Relaxed structures from a DFT study of interstitial F at the Ga core of the 90° Shockley partial in GaAs (F-43m)

They can include metastable forms and reference structures, such as a clean host or a free molecule. Learned potentials proposed many of the starting structures, and made any amorphous part.

The defect in the dipole's cell (As288FGa288, charge -1), relaxed in r2SCAN:
577
Lattice="19.6274 -19.6999 0.0151 21.968 19.6999 -0.0305 0 0 16.0337" pbc="T T T"
Ga 22.725 -15.998 0.01
As 22.625 -13.541 0.007
Ga 18.004 -12.703 0.012
As 10.981 -10.249 0.02
As 17.968 -10.245 0.014
Ga 20.288 -9.432 0.006
As 20.322 -6.974 0.012
As 27.203 -6.992 -0.001
Ga 15.724 -6.151 0.032
Ga 22.638 -6.155 0.003
Ga 29.505 -6.202 0.018
Ga 8.587 -6.118 0.014
As 8.503 -3.66 0.015
As 22.771 -3.694 -0.002
As 29.562 -3.744 0.012
Ga 3.808 -2.868 0.012
Ga 18.194 -2.871 0.002
As 18.535 -0.424 0
Ga 1.105 0.414 0.021
As 35.446 2.828 0.003
As 21.141 2.87 -0.005
Ga 23.47 3.707 -0.007
Ga 37.76 3.71 -0.015
Ga 16.641 3.751 -0.002
As 30.602 6.108 0.031
As 16.709 6.187 0.004
As 23.58 6.162 -0.003
Ga 19.002 6.991 -0.003
Ga 25.909 6.977 0.001
Ga 32.941 6.964 0
As 12.131 9.41 -0.013
As 19.021 9.438 0.002
As 25.944 9.438 -0.003
Ga 14.427 10.203 0.025
Ga 21.317 10.264 -0.007
Ga 28.271 10.262 0.01
As 21.277 12.719 -0.01
As 28.237 12.726 -0.009
Ga 16.685 13.463 -0.01
Ga 23.58 13.543 -0.012
As 23.469 15.998 -0.023
Ga 18.846 16.799 -0.021
As 3.445 -0.417 0.077
Ga 7.91 0.392 0.058
Ga 30.586 3.624 0.085
As 14.402 12.643 0.068
Ga 31.871 -3.016 0.215
Ga 13.888 0.628 0.261
As 32.428 -0.626 0.723
Ga 11.644 0.611 1.298
As 34.721 -0.615 1.741
Ga 12.159 -6.065 1.914
As 12.245 -3.573 1.858
As 28.79 -0.474 1.948
Ga 24.325 0.426 1.931
As 10.97 2.934 1.891
Ga 8.703 7.007 1.944
As 16.982 -16.816 2.011
Ga 19.289 -15.986 2.014
As 19.173 -13.537 2.01
As 26.045 -13.509 1.988
Ga 14.478 -12.745 2.01
Ga 21.477 -12.714 2.009
As 14.477 -10.273 2
As 21.44 -10.26 2.007
As 28.305 -10.26 1.988
Ga 30.613 -9.51 2.001
Ga 9.817 -9.386 2.03
Ga 16.804 -9.394 2.015
Ga 23.74 -9.435 2.006
As 30.604 -7.082 2.007
As 23.774 -6.982 2.003
As 9.809 -6.897 2.012
Ga 19.146 -6.164 2.012
Ga 26.075 -6.176 1.999
As 5.018 -3.672 2.024
As 19.32 -3.699 2.01
As 26.168 -3.718 1.998
Ga 35.103 -3.035 2.007
Ga 21.647 -2.862 1.997
Ga 28.469 -2.932 2.012
Ga 14.699 -2.792 1.962
As 21.975 -0.411 1.983
Ga 17.501 0.412 2.031
Ga 39.271 0.432 1.971
As 4.238 2.869 1.999
As 17.716 2.871 2.002
As 24.636 2.873 1.986
Ga 34.156 3.58 2.007
Ga 6.493 3.75 1.96
Ga 20.018 3.699 2.002
Ga 27.007 3.672 1.996
Ga 13.213 3.819 1.97
As 27.086 6.14 1.999
As 34.102 6.077 1.995
As 13.269 6.239 2.001
As 20.127 6.155 2.002
Ga 29.434 6.948 2.04
Ga 15.573 6.983 2.009
Ga 22.433 6.988 2.002
As 15.579 9.419 2.025
As 22.469 9.446 2
As 29.459 9.433 2.014
Ga 17.868 10.24 2.007
Ga 24.784 10.272 2.001
As 17.829 12.688 2.006
As 24.758 12.732 1.995
Ga 20.113 13.523 1.996
Ga 27.079 13.567 2.004
As 20.001 15.977 1.983
Ga 22.282 16.816 1.98
As 21.955 19.272 1.985
As 16.807 -6.935 2.086
Ga 32.888 -6.304 2.114
Ga 7.341 -2.799 2.062
As 15.206 -0.378 2.051
Ga 4.649 0.42 2.064
As 31.708 2.774 2.138
As 32.853 -3.872 2.238
As 7.029 -0.343 2.202
Ga 31.033 0.4 2.452
As 11.758 -0.354 3.624
As 13.283 -6.961 3.91
Ga 11.173 -2.738 3.908
As 38.073 -0.429 3.913
Ga 27.644 0.406 3.903
Ga 35.691 0.418 3.879
Ga 9.859 3.797 3.922
As 9.845 6.23 3.941
As 20.44 -16.825 4.017
Ga 22.732 -15.996 4.02
As 15.677 -13.542 4.015
As 22.618 -13.546 4.014
Ga 18.002 -12.718 4.01
Ga 24.909 -12.723 4.007
As 10.965 -10.273 4.03
As 17.973 -10.265 4.004
As 24.865 -10.277 4.008
Ga 27.159 -9.48 3.997
Ga 13.29 -9.418 3.983
Ga 20.289 -9.439 4.011
As 20.336 -6.982 4.001
As 27.158 -7.046 4.005
Ga 29.466 -6.335 4.011
Ga 22.642 -6.156 4.002
As 29.46 -3.919 4
As 36.234 -3.768 4.031
As 22.762 -3.699 4.003
As 15.819 -3.589 3.988
As 8.688 -3.501 4.025
Ga 3.783 -2.88 4.019
Ga 25.072 -2.877 3.998
Ga 18.181 -2.831 3.999
As 3.441 -0.424 4.017
As 25.347 -0.423 3.972
Ga 1.126 0.42 3.994
Ga 20.875 0.425 4.021
As 28.146 2.828 4.024
As 14.285 2.868 3.956
As 21.157 2.876 4.002
As 35.415 2.859 3.995
As 7.574 2.995 3.989
Ga 16.579 3.682 4.002
Ga 23.486 3.705 3.995
Ga 37.755 3.703 3.978
As 16.68 6.138 4.011
As 23.595 6.166 4
Ga 32.933 6.944 4.009
Ga 12.135 7.015 4.003
Ga 18.978 6.96 4.005
Ga 25.924 6.99 4.001
As 12.127 9.443 4.009
As 19.008 9.413 4.006
As 25.968 9.459 4
Ga 14.436 10.192 4.037
Ga 21.305 10.25 4.004
Ga 28.3 10.305 4.013
As 21.268 12.706 3.999
As 28.309 12.787 4
Ga 16.685 13.481 4.018
Ga 23.57 13.531 3.996
As 23.452 15.986 3.986
Ga 18.848 16.819 3.98
Ga 8.69 -6.017 4.058
As 18.533 -0.392 4.075
Ga 14.061 0.389 4.059
Ga 30.565 3.612 4.132
As 30.59 6.094 4.073
As 14.42 12.622 4.078
Ga 15.584 -6.044 4.174
Ga 31.668 -3.043 4.242
Ga 8.07 0.604 4.289
As 31.154 -0.639 4.769
Ga 10.311 0.594 5.326
As 28.851 -0.622 5.762
F 14.483 -5.305 5.948
As 34.775 -0.479 5.927
Ga 39.249 0.421 5.928
As 10.941 2.921 5.904
As 16.96 -16.825 6.015
Ga 19.273 -15.995 6.02
As 19.16 -13.541 6.021
As 26.043 -13.505 6.024
Ga 14.51 -12.689 6.018
Ga 21.469 -12.723 6.02
As 21.431 -10.268 6.018
As 28.307 -10.262 6.001
As 14.483 -10.226 6.004
Ga 30.608 -9.485 6.029
Ga 9.815 -9.353 6.029
Ga 16.833 -9.439 6.016
Ga 23.731 -9.444 6.01
As 30.602 -7.055 6.038
As 16.909 -7.001 6.021
As 23.756 -6.994 6.013
As 9.899 -6.876 6.032
Ga 19.211 -6.162 6.014
Ga 26.058 -6.205 6.011
Ga 12.376 -5.99 5.997
As 26.128 -3.758 6.01
As 4.997 -3.701 6.013
As 19.313 -3.697 6.007
As 12.178 -3.508 6.008
Ga 28.425 -3.026 5.985
Ga 14.639 -2.858 6.047
Ga 21.643 -2.869 6.009
Ga 35.077 -2.943 6.017
Ga 7.306 -2.814 6.011
As 21.988 -0.419 6.017
Ga 24.303 0.437 5.997
As 4.233 2.875 6.013
As 17.697 2.865 6.011
As 24.619 2.883 6.008
Ga 13.233 3.711 5.969
Ga 20.011 3.687 6.004
Ga 26.973 3.7 6.001
Ga 34.235 3.696 6.038
Ga 6.498 3.754 6.017
As 20.122 6.147 6.008
As 13.255 6.162 5.99
As 27.076 6.161 6.013
As 34.154 6.155 6.01
Ga 8.708 6.999 5.963
Ga 15.552 6.957 6.017
Ga 22.432 6.976 6.004
Ga 29.419 6.979 6.049
As 15.572 9.4 6.038
As 22.466 9.435 6.006
As 29.459 9.453 6.022
Ga 17.865 10.22 6.011
Ga 24.782 10.258 6.004
As 17.836 12.666 6.009
As 24.748 12.716 5.998
Ga 20.114 13.529 6.001
Ga 27.067 13.543 5.997
As 20.002 15.987 5.988
Ga 22.285 16.825 5.989
As 21.973 19.285 5.964
Ga 32.896 -6.292 6.092
As 6.748 -0.403 6.095
Ga 4.47 0.411 6.054
Ga 17.312 0.419 6.071
As 32.866 -3.857 6.172
As 14.941 -0.358 6.196
As 31.907 2.826 6.152
Ga 32.549 0.445 6.459
As 10.188 -0.374 7.643
Ga 10.79 -2.763 7.913
As 25.506 -0.422 7.938
Ga 27.896 0.418 7.898
Ga 35.928 0.394 7.882
Ga 9.874 3.766 7.925
As 20.431 -16.827 8.026
Ga 22.723 -15.998 8.026
As 15.68 -13.531 8.026
As 22.623 -13.541 8.024
Ga 18.005 -12.712 8.033
Ga 24.905 -12.681 8.016
As 10.969 -10.259 8.033
As 17.972 -10.258 8.034
As 24.878 -10.237 8.016
Ga 13.305 -9.437 8.03
Ga 20.289 -9.433 8.024
Ga 27.181 -9.44 8.005
As 13.338 -6.99 8.046
As 20.336 -6.974 8.033
As 27.201 -6.991 8.016
Ga 22.647 -6.154 8.024
Ga 29.503 -6.202 8.035
Ga 8.61 -6.129 8.001
Ga 15.667 -6.119 7.951
As 36.225 -3.795 8.004
As 8.49 -3.667 8.035
As 15.859 -3.658 8.036
As 22.766 -3.692 8.016
As 29.561 -3.744 8.028
Ga 3.809 -2.868 8.029
Ga 18.2 -2.859 8.027
Ga 25.082 -2.864 8.009
As 18.54 -0.416 8.014
As 38.223 -0.437 7.965
Ga 1.105 0.415 8.038
Ga 20.855 0.424 8
As 35.445 2.828 8.02
As 7.627 2.882 7.999
As 21.143 2.873 8.012
As 28.183 2.857 7.982
As 14.359 3.002 8.008
Ga 16.64 3.749 8.014
Ga 23.471 3.709 8.01
Ga 37.758 3.715 8.003
As 30.597 6.104 8.047
As 9.84 6.202 7.961
As 16.709 6.186 8.021
As 23.581 6.163 8.014
Ga 12.137 6.977 7.991
Ga 19.002 6.991 8.014
Ga 25.91 6.978 8.018
Ga 32.933 6.961 8.015
As 12.131 9.409 8.003
As 19.021 9.438 8.019
As 25.945 9.438 8.015
Ga 14.427 10.203 8.042
Ga 21.317 10.264 8.01
Ga 28.272 10.265 8.024
As 21.277 12.72 8.006
As 28.248 12.727 8.01
Ga 16.685 13.463 8.006
Ga 23.581 13.543 8.003
As 23.47 15.998 7.994
Ga 18.846 16.799 7.996
As 3.444 -0.417 8.093
Ga 7.903 0.403 8.076
Ga 30.583 3.621 8.102
As 14.402 12.643 8.084
Ga 31.87 -3.015 8.231
Ga 13.899 0.613 8.263
As 32.428 -0.626 8.74
Ga 11.656 0.608 9.312
As 34.721 -0.615 9.758
As 12.243 -3.574 9.858
Ga 24.325 0.426 9.949
As 10.973 2.929 9.911
As 16.982 -16.817 10.027
Ga 19.289 -15.987 10.034
As 19.173 -13.538 10.032
As 26.045 -13.507 10.005
Ga 14.478 -12.746 10.037
Ga 21.478 -12.715 10.027
As 14.475 -10.272 10.032
As 21.441 -10.261 10.025
As 28.305 -10.261 10.005
Ga 30.613 -9.51 10.017
Ga 9.818 -9.385 10.044
Ga 16.806 -9.413 10.035
Ga 23.741 -9.435 10.024
As 30.604 -7.082 10.024
As 16.83 -6.951 10.013
As 23.775 -6.982 10.026
As 9.814 -6.895 10.032
Ga 19.165 -6.16 10.033
Ga 26.076 -6.176 10.019
Ga 12.167 -6.063 9.975
As 5.019 -3.671 10.044
As 19.318 -3.696 10.036
As 26.168 -3.718 10.014
Ga 35.104 -3.035 10.023
Ga 21.647 -2.862 10.021
Ga 28.469 -2.932 10.029
Ga 14.697 -2.803 9.999
As 28.791 -0.474 9.965
As 21.974 -0.411 10
Ga 17.5 0.409 10.046
Ga 39.271 0.432 9.987
As 4.237 2.869 10.015
As 17.716 2.869 10.02
As 24.636 2.873 10.003
Ga 34.156 3.58 10.025
Ga 20.017 3.697 10.019
Ga 27.007 3.672 10.014
Ga 6.491 3.752 9.977
Ga 13.213 3.82 9.985
As 27.087 6.14 10.017
As 34.102 6.077 10.01
As 13.269 6.24 10.017
As 20.126 6.154 10.019
Ga 8.703 7.007 9.961
Ga 15.573 6.983 10.026
Ga 22.433 6.987 10.018
As 15.579 9.419 10.041
As 22.469 9.445 10.017
As 29.461 9.434 10.03
Ga 17.868 10.24 10.024
Ga 24.784 10.272 10.017
As 17.828 12.688 10.022
As 24.758 12.732 10.011
Ga 20.113 13.523 10.012
Ga 27.079 13.568 10.015
As 20.001 15.977 9.999
Ga 22.282 16.816 9.996
As 21.955 19.272 10.002
Ga 32.888 -6.304 10.131
Ga 7.342 -2.797 10.078
As 15.207 -0.388 10.077
Ga 4.647 0.42 10.082
Ga 29.435 6.948 10.057
As 7.026 -0.341 10.219
As 31.708 2.774 10.154
As 32.853 -3.872 10.255
Ga 31.033 0.4 10.469
As 11.759 -0.363 11.646
Ga 11.205 -2.757 11.921
As 38.073 -0.43 11.93
Ga 27.646 0.407 11.92
Ga 35.691 0.417 11.896
Ga 9.86 3.796 11.939
As 20.441 -16.826 12.036
Ga 22.733 -15.997 12.038
As 15.681 -13.547 12.034
As 22.62 -13.546 12.032
Ga 18.003 -12.715 12.033
Ga 24.91 -12.724 12.025
As 10.983 -10.258 12.042
As 17.973 -10.259 12.03
As 24.866 -10.277 12.025
Ga 27.16 -9.481 12.014
Ga 13.31 -9.385 12.021
Ga 20.291 -9.44 12.03
As 20.33 -6.983 12.028
As 27.16 -7.046 12.023
As 13.329 -6.898 12.005
Ga 29.468 -6.335 12.028
Ga 22.641 -6.156 12.025
Ga 15.695 -6.116 12.03
Ga 8.669 -6.003 12.042
As 29.461 -3.919 12.016
As 36.234 -3.768 12.047
As 22.766 -3.7 12.021
As 15.782 -3.645 12.048
As 8.7 -3.494 12.044
Ga 3.782 -2.88 12.035
Ga 18.163 -2.853 12.032
Ga 25.077 -2.877 12.016
As 3.44 -0.424 12.034
As 25.349 -0.422 11.99
Ga 1.125 0.419 12.012
Ga 20.871 0.418 12.038
As 28.149 2.83 12.041
As 14.284 2.874 11.974
As 21.154 2.871 12.019
As 35.416 2.859 12.012
As 7.575 2.995 12.005
Ga 16.58 3.682 12.018
Ga 23.484 3.703 12.012
Ga 37.757 3.698 11.996
As 16.68 6.139 12.028
As 9.845 6.23 11.957
As 23.594 6.165 12.017
Ga 12.134 7.017 12.018
Ga 18.978 6.96 12.022
Ga 25.924 6.989 12.018
Ga 32.943 6.951 12.024
As 12.126 9.444 12.025
As 19.008 9.413 12.023
As 25.967 9.458 12.017
Ga 21.305 10.25 12.021
Ga 28.3 10.303 12.025
As 21.267 12.706 12.016
As 28.3 12.786 12.017
Ga 16.685 13.481 12.034
Ga 23.568 13.531 12.011
As 23.451 15.985 12.003
Ga 18.848 16.818 11.996
As 18.525 -0.407 12.09
Ga 14.055 0.4 12.064
Ga 30.569 3.616 12.149
As 30.597 6.101 12.089
Ga 14.436 10.193 12.054
As 14.42 12.622 12.094
Ga 31.669 -3.043 12.258
Ga 8.07 0.604 12.304
As 31.155 -0.639 12.786
Ga 10.31 0.591 13.342
As 28.853 -0.622 13.779
As 34.776 -0.48 13.944
Ga 39.25 0.418 13.945
As 10.94 2.919 13.921
As 16.962 -16.829 14.032
Ga 19.274 -15.996 14.037
As 19.162 -13.541 14.04
As 26.045 -13.507 14.042
Ga 14.513 -12.698 14.035
Ga 21.471 -12.724 14.037
As 21.432 -10.269 14.036
As 28.308 -10.262 14.018
As 14.489 -10.233 14.022
Ga 30.608 -9.485 14.046
Ga 9.82 -9.388 14.046
Ga 16.823 -9.419 14.035
Ga 23.733 -9.445 14.027
As 16.854 -6.961 14.035
As 23.757 -6.996 14.032
As 9.828 -6.898 14.044
Ga 19.188 -6.157 14.033
Ga 26.06 -6.205 14.028
Ga 12.183 -6.055 14.022
As 26.132 -3.758 14.027
As 4.998 -3.7 14.03
As 19.32 -3.699 14.025
As 12.231 -3.566 14.021
Ga 28.428 -3.026 14.002
Ga 21.652 -2.867 14.026
Ga 35.077 -2.943 14.034
Ga 7.309 -2.815 14.028
As 21.989 -0.418 14.034
Ga 24.305 0.438 14.014
As 4.235 2.874 14.03
As 17.695 2.864 14.027
As 24.62 2.883 14.024
Ga 13.228 3.717 13.985
Ga 20.011 3.685 14.02
Ga 26.975 3.701 14.018
Ga 6.501 3.751 14.035
As 20.121 6.146 14.025
As 13.254 6.166 14.006
As 27.076 6.161 14.03
As 34.156 6.156 14.027
Ga 8.709 6.999 13.978
Ga 15.552 6.957 14.033
Ga 22.431 6.975 14.02
As 22.465 9.434 14.022
As 29.456 9.453 14.039
Ga 17.865 10.22 14.027
Ga 24.78 10.257 14.021
As 17.836 12.666 14.026
As 24.744 12.716 14.015
Ga 20.113 13.528 14.018
Ga 27.06 13.546 14.012
As 20.001 15.986 14.005
Ga 22.284 16.824 14.006
As 21.973 19.283 13.981
As 30.604 -7.055 14.055
Ga 32.898 -6.292 14.109
Ga 14.647 -2.786 14.071
As 6.749 -0.404 14.111
Ga 4.47 0.411 14.071
Ga 17.325 0.416 14.087
Ga 34.236 3.695 14.054
Ga 29.421 6.977 14.065
As 15.572 9.4 14.054
As 32.866 -3.858 14.189
As 14.932 -0.331 14.212
As 31.908 2.827 14.169
Ga 32.55 0.445 14.476
As 10.199 -0.393 15.653
Ga 10.823 -2.782 15.938
Ga 27.898 0.419 15.914
Ga 35.929 0.393 15.899
Ga 9.873 3.769 15.94
As 20.432 -16.828 16.043
As 15.684 -13.536 16.04
Ga 24.907 -12.682 16.033
As 24.879 -10.238 16.033
Ga 13.318 -9.413 16.032
Ga 27.182 -9.44 16.022
As 13.362 -6.942 15.995
As 36.225 -3.795 16.021
As 15.836 -3.688 16.021
Ga 25.086 -2.864 16.025
As 25.508 -0.421 15.954
As 38.223 -0.437 15.982
Ga 20.853 0.42 16.017
As 7.63 2.875 16.015
As 28.185 2.858 15.999
As 14.357 3.009 16.02
As 9.839 6.204 15.977
Ga 12.137 6.978 16.009
